crystal	symmetry	functional	result
KLi2AsS4	I-42m	r2SCAN meta-GGA	potassium 3p occupation number per atom 6.0; potassium 3p band centre (filled states only, valence band top at zero) -12.26 eV; arsenic 4s occupation number per atom 1.4; arsenic 4s band centre (filled states only, valence band top at zero) -12.55 eV; arsenic 4p occupation number per atom 2.7; sulfur 3p occupation number per atom 4.9
K2ReCl4F2	I4/mmm	r²SCAN+rVV10	magnetic moment 0.00 μB/atom